Calculated properties

Formula; Space group; System; Method; Remark; γ_surf [J m-2]
SrIrRh2Ga4 (10-10) surface; R-3m, #166; 4.8 Å thick; BLYP; doubtful: it includes the strain energy of another functional's geometry; 0.90